Simulation summary

When orthorhombic NaFe(PO₄)F (Pbcn, #60) is calculated with r²SCAN+U, the electron mass (along c) is 34 m_e.